Within r2SCAN, GeSSc2 [R-3m] is found to have a colour CIELAB (L*) of 72, a colour CIELAB (a*) of -2, a colour CIELAB (b*) of 5 and a colour CIELAB (C*) of 5. Within r2SCAN, NiZr4 [P-1] is found to have a unscreened plasma energy of free electrons of 2.31 eV, a least unscreened plasma energy over polarisations of 1.95 eV, a lowest plasmon of 16.34 eV, a plasmonic quality −ε1/ε2 at 633 nm of 0.18, a sunlight absorbed by an opaque piece of 37 % and a daylight through a 10 nm film of 19 %. Within r2SCAN, Pd6Sc5Ti [Immm] is found to have a colour CIELAB (L*) of 69, a colour CIELAB (a*) of 17, a colour CIELAB (b*) of 19 and a colour CIELAB (C*) of 26. Within r2SCAN, Hf4RhZn [P4/mmm] is found to have an interband ε2 (0.5 eV) of 54, an interband ε2 (0.75 eV) of 39, an interband ε2 (1 eV) of 29, an interband ε2 (1.25 eV) of 25, an interband ε2 (1.5 eV) of 20 and an interband ε2 (2 eV) of 21. Within r2SCAN, Cu2La3Si4Zn2 [Immm] is found to have a wavelength (dip in reflectance) of 700 nm and a reflectance (dip in reflectance) of 47 %. Within r²SCAN+U+rVV10, Br9Cr2Cs3 [P63/mmc] is found to have a hole mass (in the ab plane) of 3.0 m_e and a hole mass (along c) of 6.6 m_e. Cu7F12Sr [Immm] was studied in r²SCAN+U, where its nearest neighbours (Cu–F) equals 1.91 Å and its nearest neighbours (Sr–F) equals 2.62 Å. Rb2NbI4Br2 [C2/m] was studied in HSE06, where its computed least direct gap equals 1.51 eV.